Calculated properties

Within r2SCAN+rVV10, ZrCl₄ on the P-dimer-terminated InP(100)-(2×2) surface with one H on each dimer (molecular adsorbate, areal density 0.72 nm⁻²) is found to have a shortest bond from adsorbate Zr to surface P of 2.68 Å and a largest change in Zr-Cl bond length on adsorption of 0.149 Å.